First-principles data

Pt5InBi in P4/mmm by DFT-r2SCAN -> a 4.022 Å, cell parameter along the c axis 7.867 Å
Ge7Si7C2 in P1, O substituting for C (next to 4 Si), 1 in 4 by DFT-r2SCAN -> a 3.854 Å, unit-cell parameter b 6.497 Å, cell parameter along the c axis 12.42 Å, average distance from the dopant site to its 4 nearest neighbors 2.513 Å, change in average atomic volume 3.857 %